With PBE0@PBE, we obtain for cubic CsO4Cl (+2.4% (001) biaxial strain) a calculated smallest direct gap of 7.872 eV.
With DFT-LDA, we obtain for PdGe2 (Cmce) a volume of 16.9 Å³ per atom.
Calculations on Ag2In (P63/mmc) with vdW-DF-C09 yield a density of states within about 0.2 eV of the Fermi level of 0.236 states/eV per atom.
With DFT (PBEsol), we obtain for CuZr (Pm-3m) (uniaxial strain ∥ [110]: -0.5%) a density of states within about 0.2 eV of the Fermi level of 1.341 states/eV per atom, a mean Fermi velocity of 3.066 10⁵ m/s, an energy relative to the unstrained cell of 0.020 meV/atom and a uniaxial stress, positive in tension of -0.254 GPa.
Calculations on HfZr2N3 (P-3m1) (uniaxial strain ∥ [0001]: +2.25%) with DFT (PBEsol) yield a density of states within about 0.2 eV of the Fermi level of 0.312 states/eV per atom.
Calculations on BiScAl2O6 (I-42m) with r²SCAN+rVV10 yield a calculated band gap of 3.18 eV.
Calculations on CdHgSSe (P3m1) with DFT (PBEsol) (remark: doubtful) yield a shear modulus (Hill average) of 14.34 GPa, a Young's modulus (Hill average) of 39.62 GPa, an elastic constant C11 of 75.17 GPa, an elastic constant C12 of 49.51 GPa, an elastic constant C13 of 40.71 GPa and an elastic constant C33 of 87.24 GPa.
Calculations on PdNi3Ge2Si2 (Pm) with PET-OMat-S (machine-learned potential) (remark: without LO-TO splitting) yield a highest zone-center phonon of 356 cm⁻¹.
With MACE-MPA-0 (machine-learned potential), we obtain for ScAsO4 (I41/a) a shear modulus (Hill average) of 57.54 GPa, a Young's modulus (Hill average) of 153.5 GPa, an elastic constant C11 of 303.8 GPa, an elastic constant C12 of 128.4 GPa, an elastic constant C13 of 99.93 GPa and an elastic constant C33 of 180.7 GPa.
Calculations on CoNiB (Ima2) with DFT (PBE) yield a magnetic moment of 0.18 μB per atom.
Calculations on Co2NiZn (P4/mmm) with DFT (PBE) yield a calculated band gap of 0.00 eV.
With DFT (PBEsol), we obtain for NiPtAg2Ru4 (P4/mmm) a density of 12.80 g/cm³, a mean distance to the nearest neighbour of 2.632 Å, a lattice constant a of 4.595 Å, a lattice constant c of 10.74 Å and a mean distance from the Ru site to its first shell of neighbours of 2.802 Å.
Calculations on In6TeSSe4 (Cm) with PBE+D3(BJ) yield a hole mass (harmonic mean over directions) of 0.259 m_e.
With r2SCAN meta-GGA, we obtain for TaNbCN (R3m) (sheared by +4.5% between the [1-100] and [0001] axes) a density of states within about 0.2 eV of the Fermi level of 0.270 states/eV per atom, a mean Fermi velocity of 8.041 10⁵ m/s, an energy relative to the unstrained cell of 13.34 meV/atom and a shear stress of 8.672 GPa.
With r2SCAN meta-GGA, we obtain for Pd5InP (P4/mmm) a density of states within about 0.2 eV of the Fermi level of 0.160 states/eV per atom.
With DFT (PBE), we obtain for cubic perovskite YAlO3 (Pm-3m) (remark: without LO-TO splitting) a highest zone-center phonon of 759 cm⁻¹.